Simulation summary

| Crystal | Space group | System | Method | Remark | Result |
|---|---|---|---|---|---|
| Y4Pd2InGe4 | C2/m | - | DFT (r2SCAN) | - | formation energy -0.96 eV/atom |
| manganese iron silicide MnFe₆Si | Cmmm | (0 1 0)-oriented surface | DFT (r2SCAN) | - | surface energy 2.45 J/m2 |
| ordered CdTe₀.₂S₀.₈(1 2 0) surface | I4̄ | - | DFT (r2SCAN) | - | surface energy 0.40 J/m2 |
| bismuth aluminum sulfide Bi₃AlS₆ | Cmc2₁ | - | r²SCAN+rVV10 | - | volume 24.4 Å³/atom |
| defect chalcopyrite CdGa2Te4 | I-4 | (110) surface | DFT (r2SCAN) | may be polar | surface energy 0.42 J/m2 |
| copper aluminum tin sulfide CuAlSnS₄ | Imma | - | the Bethe-Salpeter equation for an X-ray absorption spectrum (on r²SCAN's bands) | at one of S's 2 sites | cross-section at the first peak of the S K edge by the Bethe-Salpeter equation 0.13 Mb |
| Ag₂HgSiTe₂Se₂ | C2 | temperature: 300 | Boltzmann equation in the hybrid HSE06 | - | mean lattice thermal conductivity at 300 K by the Boltzmann equation in HSE06 0.499 W/(m K); lattice thermal conductivity in its worst direction at 300 K by the Boltzmann equation in HSE06 0.44 W/(m K); ratio of the best direction's lattice thermal conductivity to the worst's at 300 K by the Boltzmann equation in HSE06 1.20; mean width of the phonons, as a share of their frequency, at 300 K by the Boltzmann equation in HSE06 7.49 %; share of the lattice thermal conductivity that is tunnelling between modes at 300 K by the Boltzmann equation in HSE06 21.27 % |
| iron niobium telluride FeNbTe₃ | P2₁/m | (1 0 0)-oriented surface | DFT (r2SCAN) | - | ionization potential 4.86 eV |
| calcium beryllium tin arsenide CaBeSn₂As₄ | I4̄ | - | r²SCAN+rVV10 | - | lattice thermal conductivity along a at 300 K by the Boltzmann equation in r2SCAN 2.21 W/(m K); lattice thermal conductivity along b at 300 K by the Boltzmann equation in r2SCAN 2.21 W/(m K); lattice thermal conductivity along c at 300 K by the Boltzmann equation in r2SCAN 1.66 W/(m K); free path beyond which half of the heat is carried at 300 K by the Boltzmann equation in r2SCAN 11.6 nm; mean lattice thermal conductivity with one isotope of each element at 300 K by the Boltzmann equation in r2SCAN 2.04 W/(m K); share of the heat-carrying phonons' scattering that is by four-phonon collisions at 300 K by the Boltzmann equation in r2SCAN 11.1 % |
| Ag₂BeGeO₄ | Pc | - | DFT (r2SCAN) | - | bulk modulus 125 GPa |
| copper beryllium tin selenide Cu₂BeSnSe₄ | I4̄ | - | DFT (r2SCAN) | - | electronic permittivity by r2SCAN 11.04 |
| calcium yttrium titanium oxide Ca₃YTi₄O₁₂ | Pm | (1 0 1̄)-oriented surface | r²SCAN+rVV10 | - | surface energy 1.60 J/m2 |